Task: estimate the MACE-MPA-0 (machine-learned potential) result for Ba2Au2Sn (Immm) (+3% biaxial strain in the (100) plane).
Answer: total energy per atom referenced to zero strain 8.874 meV atom⁻¹ and average in-plane stress (σxx + σyy)/2 (tensile > 0) 1.428 GPa

Q: What does PBEsol give for AlB2N3 (Imm2) (-0.5% uniaxial strain along [010])?
A: The total energy per atom referenced to zero strain is 0.338 meV atom⁻¹ and the stress along the uniaxial loading direction (positive for tension) is -2.884 GPa.

Task: estimate the r2SCAN result for ferroelectric orthorhombic HfO2 (-0.5% uniaxial strain along [100]).
Answer: total energy per atom referenced to zero strain 0.287 meV atom⁻¹ and stress along the uniaxial loading direction (positive for tension) -1.671 GPa

Task: estimate the PET-OMAD-S (machine-learned potential) result for Cu2AgAsTe4 (I-42m) (-0.8% biaxial strain in the (001) plane).
Answer: total energy per atom referenced to zero strain 0.555 meV atom⁻¹ and average in-plane stress (σxx + σyy)/2 (tensile > 0) -0.396 GPa

Task: estimate the PBEsol result for ordered Cd0.6Zn0.4Se0.6S0.2Te0.2 (Cm) (-1% uniaxial strain along [010]).
Answer: total energy per atom referenced to zero strain 0.450 meV atom⁻¹ and stress along the uniaxial loading direction (positive for tension) -0.557 GPa

Q: What does r2SCAN give for spinel In2CdO4 (Fd-3m) (+1% biaxial strain in the (110) plane)?
A: The total energy per atom referenced to zero strain is 1.935 meV atom⁻¹ and the average in-plane stress (σxx + σyy)/2 (tensile > 0) is 2.231 GPa.

Q: What does PBEsol+D3 give for AgLaOSe (P4/nmm) (+2% uniaxial strain along [001])?
A: The total energy per atom referenced to zero strain is 1.719 meV atom⁻¹ and the stress along the uniaxial loading direction (positive for tension) is 1.498 GPa.

Q: What does MACE-MPA-0 (machine-learned potential) give for YZnSn2 (P4/nmm) (+1% biaxial strain in the (001) plane)?
A: The total energy per atom referenced to zero strain is 1.631 meV atom⁻¹ and the average in-plane stress (σxx + σyy)/2 (tensile > 0) is 1.088 GPa.

Q: What does EAM (force field) give for PdAl2 (Fm-3m) (+6.75% shear strain between [110] and [001])?
A: The total energy per atom referenced to zero strain is -9.918 meV atom⁻¹ and the shear stress component is -2.174 GPa.

Q: What does r2SCAN give for half-Heusler IrTaGe (+1.6% biaxial strain in the (110) plane)?
A: The total energy per atom referenced to zero strain is 9.721 meV atom⁻¹ and the average in-plane stress (σxx + σyy)/2 (tensile > 0) is 5.363 GPa.

Q: What does r2SCAN give for ordered Sn0.125Si0.875 (I-42m) (-3% biaxial strain in the (001) plane)?
A: The total energy per atom referenced to zero strain is 21.03 meV atom⁻¹ and the average in-plane stress (σxx + σyy)/2 (tensile > 0) is -5.382 GPa.

Q: What does r2SCAN+D3(BJ) give for Ca3GeO (Imma) (+2.25% biaxial strain in the (001) plane, other dimensions held)?
A: The total energy per atom referenced to zero strain is 10.21 meV atom⁻¹ and the average in-plane stress (σxx + σyy)/2 (tensile > 0) is 3.364 GPa.

Task: estimate the GFN1-xTB (tight binding) result for Al2GaAs3 (I-4m2) (-2% uniaxial strain along [001]).
Answer: total energy per atom referenced to zero strain 1.275 meV atom⁻¹ and stress along the uniaxial loading direction (positive for tension) -0.889 GPa

Q: What does Stillinger-Weber (force field) give for ordered Cd0.75Zn0.25S0.75Te0.25 (Pm) (+0.5% biaxial strain in the (010) plane)?
A: The total energy per atom referenced to zero strain is 0.501 meV atom⁻¹ and the average in-plane stress (σxx + σyy)/2 (tensile > 0) is 0.626 GPa.

Task: estimate the PBEsol result for TiRuAl2 (F-43m) (+2.4% biaxial strain in the (001) plane, other dimensions held).
Answer: total energy per atom referenced to zero strain 16.75 meV atom⁻¹ and average in-plane stress (σxx + σyy)/2 (tensile > 0) 7.492 GPa

Q: What does PBEsol+U give for zircon-type VYO4 (-3% biaxial strain in the (001) plane)?
A: The total energy per atom referenced to zero strain is 20.35 meV atom⁻¹ and the average in-plane stress (σxx + σyy)/2 (tensile > 0) is -8.697 GPa.

Q: What does WC give for AuLiH2 (R-3m) (-3% uniaxial strain along [0001])?
A: The total energy per atom referenced to zero strain is 2.846 meV atom⁻¹ and the stress along the uniaxial loading direction (positive for tension) is -2.799 GPa.

Task: estimate the CHGNet 0.3.0 (machine-learned potential) result for NiLa2P2 (I4/mmm) (+3% biaxial strain in the (100) plane, other dimensions held).
Answer: total energy per atom referenced to zero strain 21.35 meV atom⁻¹ and average in-plane stress (σxx + σyy)/2 (tensile > 0) 4.356 GPa

Task: estimate the r2SCAN result for Cs3TeO4F (P-43m) (+3% biaxial strain in the (111) plane).
Answer: total energy per atom referenced to zero strain 5.618 meV atom⁻¹ and average in-plane stress (σxx + σyy)/2 (tensile > 0) 1.076 GPa

Q: What does GFN1-xTB (tight binding) give for PbTe2 (I4/mcm) (+6.75% shear strain between [110] and [001])?
A: The total energy per atom referenced to zero strain is 22.73 meV atom⁻¹ and the shear stress component is 3.896 GPa.

Q: What does PBEsol give for BiCaKI6 (P312) (-0.8% biaxial strain in the (0001) plane)?
A: The total energy per atom referenced to zero strain is 0.387 meV atom⁻¹ and the average in-plane stress (σxx + σyy)/2 (tensile > 0) is -0.169 GPa.

Q: What does PET-MAD-S 1.6 (machine-learned potential) give for Ag5YBa2S6 (C2/m) (+0.5% biaxial strain in the (010) plane)?
A: The total energy per atom referenced to zero strain is 0.384 meV atom⁻¹ and the average in-plane stress (σxx + σyy)/2 (tensile > 0) is 0.516 GPa.

Q: What does EAM (force field) give for Cu3Au-type Pt3Ti (+2% uniaxial strain along [111])?
A: The total energy per atom referenced to zero strain is 2.974 meV atom⁻¹ and the stress along the uniaxial loading direction (positive for tension) is 2.928 GPa.

Task: estimate the PET-OMat-S (machine-learned potential) result for RhAg2CsF6 (R-3) (+1.6% uniaxial strain along [11-20]).
Answer: total energy per atom referenced to zero strain 0.437 meV atom⁻¹ and stress along the uniaxial loading direction (positive for tension) 0.475 GPa